## wurtzite AlN, Ti-Mg pair (Ti_{Al}–Mg_{Al}), charge -1, spin 1/2, about Cs symmetry, nucleus: Al with 4 N at 1.87 to 1.91 Å, 3.18 Å from the atom with the most spin, mean of 2 alike
HSE06 results
²⁷Al quadrupolar coupling constant: -2.78 MHz
quadrupolar asymmetry parameter η_Q: 0.86
∫(ρ↑ − ρ↓) dV over the atom's Voronoi cell: 0.006 electrons
spin-up minus spin-down s occupation in the atom's PAW sphere: 0.001 electrons
l = 1 component of the spin population in the atom's PAW sphere: 0.002 electrons
atomic d spin population ρ_d (PAW sphere): 0.001 electrons

## α-Al2O3 (space group #167), Cr incorporated on the Al sublattice, charge -2, spin 5/2, about C3 symmetry, nucleus: Al with 6 O at 1.83 to 1.99 Å, 3.24 Å from the atom with the most spin, mean of 3 alike
r2SCAN on HSE06 geometries results
²⁷Al quadrupolar coupling constant: -7.11 MHz
∫(ρ↑ − ρ↓) dV over the atom's Voronoi cell: 0.003 electrons